Simulation summary

monoclinic Ni2CuAu5 in P2/m, #10
functional: DFT (LDA)
mean separation ⟨d⟩ between copper and its 12 closest neighbors: 2.774 Å
mean separation ⟨d⟩ between gold and its 12 closest neighbors: 2.745 Å

orthorhombic Mn4Co2CuAuAl8 in Fmmm, #69
functional: DFT (PBEsol)
mean separation ⟨d⟩ between copper and its 12 closest neighbors: 2.651 Å